Simulation summary

## (010) AgAl3 surface [Pmmn, no. 59], 6.0 Å slab
DFT (r2SCAN) results
surface energy: 1.1 J/m^2

## TaSnS4 [C2/m, no. 12], two-dimensional (2D) nanosheet, 1L
mBEEF results
calculated electronic band gap: 0.0 eV

## cubic perovskite BaMoO3 [Pm-3m, no. 221], substitutional germanium impurity at the molybdenum site (Ge(Mo)), 14.3% Ge doping
PBEsol+DMFT results
largest paramagnetic-state d-shell local moment at long times: 0.608 μB
maximum instantaneous local moment of a d shell: 1.812 μB

## TiTa2NbC4 [P4/mmm], (110) surface, 11.0 Å film
r2SCAN+SOC results
remark: doubtful: it includes the strain energy of another functional's geometry
surface energy: 1.7 J/m^2

## (100) IrGeSe surface [P2_1, no. 4], 11.2 Å slab
DFT (r2SCAN) results
average nearest-neighbor distance: 2.408 Å
vertical distance between the film's topmost and bottommost nuclei: 9.679 Å
separation of the closest pair of atoms: 2.330 Å

## Ru7CuAl6 [P4/mmm, no. 123], substitutional germanium impurity at the aluminum site (Ge(Al)) (site 2 of 3), 16.7% Ge doping
DFT (r2SCAN) results
unit cell dimension a: 2.979 Å
c: 20.83 Å
⟨dNN⟩ (dopant site, 8-fold coordination): 2.556 Å
relative change in volume per atom: 0.213 %

## BaCuBSe3 [C2/m]
DFT-PBEsol results
lowest q = 0 optical phonon frequency ν_opt (minus sign if imaginary): -39.35 cm⁻¹

## roterbärite (CuPdBiSe3), (001) facet, 13.3 Å slab
hybrid DFT (HSE06) results
calculated electronic band gap: 1.4 eV

## AlB2-type scandium diboride, substitutional chlorine impurity at the boron site (Cl(B)), 1/16 substitution
mBEEF results
DOS within ~0.4 eV of EF: 0.238 states/eV per atom

## Nb3W4Mo4, thin (100)-oriented layer, thickness ≈ 14 Å, indices referred to the ordered cell, Ta substituted for the outermost W
DFT (r2SCAN) results
WF: 3.8 eV

## Au4Sn2Bi3 [C2/m], (010) surface, 8.4 Å film
hybrid DFT (HSE06) results
calculated electronic band gap: 0.0 eV

## (11-20) CoPdSi4 surface [R-3m, no. 166], 7.7 Å slab
DFT (r2SCAN) results
average nearest-neighbor distance: 2.335 Å
vertical distance between the film's topmost and bottommost nuclei: 6.064 Å
separation of the closest pair of atoms: 2.273 Å

## MoAl5 [P6_322, no. 182], substitutional bismuth impurity at the molybdenum site (Bi(Mo)), 1/8 substitution
optB88-vdW results
remark: doubtful: it includes the strain energy of another functional's geometry
ΔE_sub: 4.5 eV

## Ca2Cu4ZnGe3 [P-4m2], neutral Cu vacancy (site 2 of 3), 30-atom cell, from the pure elements
DFT-PBEsol results
ΔEf: 1.0 eV

## Ti5Fe4Rh [P4/mmm, no. 123]
DFT (r2SCAN) results
remark: doubtful
cell volume per atom: 14 Å³/atom

## (110) Fe5Co4Ni surface [P4/m, no. 83], 8.8 Å slab
DFT-PBEsol results
WF: 4.3 eV

## Hf3SnN2 [P6_3/mmc, no. 194], neutral tin antisite on the hafnium site (Sn(Hf)) (6-fold site), 36 atoms per supercell, pure elements as reference
MACE-MPA-0 (machine-learned potential) results
ΔEf: 5.8 eV

## TiCoP [Pnma], (010) surface, 3.5 Å film
DFT (LDA) results
DOS within ~0.2 eV of EF: 1.036 states/eV per atom

## Sr4CaS5 [I4/mmm, no. 139]
BLYP results
remark: doubtful: it includes the strain energy of another functional's geometry
ΔEf: -2.3 eV/atom

## NiSiO3 [C2/c], (001) surface, 9.7 Å film
hybrid DFT (HSE06) results
average nearest-neighbor distance: 1.677 Å
vertical distance between the film's topmost and bottommost nuclei: 8.351 Å
separation of the closest pair of atoms: 1.550 Å

## (11-20) La4Te3S surface [R-3m, no. 166], 6.5 Å slab
hybrid DFT (HSE06) results
remark: doubtful: it includes the strain energy of another functional's geometry
surface energy: 0.7 J/m^2

## RbSc2F7 [Cmmm, no. 65]
hybrid DFT (HSE06) results
remark: doubtful
hole effective mass (harmonic mean over directions): 4.498 m_e

## Sr2Fe2OS2F2 [I4/mmm, no. 139], neutral oxygen vacancy defect (Vac(O)), supercell of 36 atoms
DFT-PBEsol results
mean outward relaxation of the nearest neighbours around the defect: -0.187 Å
maximum host-atom displacement: 0.187 Å

## CaHg, thin (110)-oriented layer, approximately 10 Å thick, with Cd on the outermost Hg sites
DFT (r2SCAN) results
WF: 3.3 eV

## Cd4SSe2Te [I-42m], (100) surface, 6.1 Å film
hybrid DFT (HSE06) results
calculated Eg^dir: 3.036 eV

## Sn6GeSi5 [P3m1, no. 156], neutral tin vacancy defect (Vac(Sn)) (site 3 of 6), supercell of 36 atoms
rMS-RPBEl results
calculated ε(lowest unoccupied) − ε(highest occupied): 0.000 eV

## wolframite-type scandium orthoniobate, substitutional vanadium impurity at the scandium site, 1/4 substitution
optPBE-vdW results
net μ_spin per cell: 2 μB
maximum atom-resolved spin moment: 1.746 μB

## (101) ZrMnGe2 surface [P4/nmm, no. 129], 10.4 Å slab
HISS results
remark: doubtful: it includes the strain energy of another functional's geometry
surface energy: 1.4 J/m^2

## In3GaAl2P6 [Cm, no. 8]
hybrid DFT (HSE06) results
cell volume per atom: 23 Å³/atom

## SnGeTe2 [Cm], (010) surface, 4.3 Å film
HISS results
IP: 4.9 eV

## GaB2P3 [Imm2], (100) surface, 6.7 Å film
N12 results
calculated Eg^dir: 0.734 eV

## (100) Ru3Rh surface [Imm2, no. 44], 5.4 Å slab
hybrid DFT (HSE06) results
DOS within ~0.2 eV of EF: 0.891 states/eV per atom